Computed values

Cu2HgSiS4 (space group I-42m), (100) surface, 10.8 Å film by DFT-r2SCAN → surface energy σ 0.71 J m-2
Ta8Sn (space group I4/mmm), (100) surface, 4.9 Å film by DFT-r2SCAN → surface energy σ 3.09 J m-2